Computed values

DD-PBE0 on HSE06 geometries gives Zn on In's site next to Zr on In's site in bixbyite In2O3 (space group Ia-3) (charge +1, spin 1/2, on the In site with 6 O at a mean 2.19 Å and the In site with 6 O at a mean 2.19 Å, about C1 symmetry, nucleus: In with 6 O at 2.14 to 2.27 Å, 2.27 Å from the atom with the most spin) a quadrupole coupling eQVzz/h of ¹¹⁵In of 171 MHz and a net spin on the atom (in its Voronoi cell) of -0.005 electrons.
RPBE on rescaled r2SCAN geometries gives a freestanding 1.13-nm-thick (110)-oriented thin film of cobalt disilicide (CoSi2) (space group Fm-3m, cubic) (6 atomic layers, with 5 Cl atoms/nm² adsorbed in an ordered layer on the top face) a density of states at the Fermi level (per atom of the conductor) of 0.373 states/(eV atom).
rev-vdW-DF2//r2SCAN+rVV10 gives the reaction Ga(OiPr)* + iPrOH(g) → Ga(OiPr)2* + H* (on O) at a top Ga atom (originally bonded to 3 O) on bare β-Ga2O3(010) (1.37 nm² cell) (remark: not checked against measurements; a state may be metastable; the surface is metastable, as it has a lower form) a reaction energy of the ligand's uptake of -2.07 eV.
r2SCAN molecular dynamics predicts that the recoil ejection of Mo from the surface of initially bare Mo(100), then modified (added N: 1.3 per nm²) (kick along the outward normal to the Mo atom, which has 9 Mo-Mo and 1 Mo-N bonds to the surface and lies 0.60 Å below the highest atom, 0.79 nm² cell at 0 K, one trajectory after a recoil of 6.792 eV) has a gain in potential energy (at 169.25 fs) of 5.88 eV and a gain in potential energy (at 222.58 fs) of 6.12 eV.